Task: estimate the PBEsol+D3(BJ)-ATM result for the (10-10) surface of UPtSn (P-62m, hexagonal) (6.3 Å slab).
Answer: E_surf 2.01 J m-2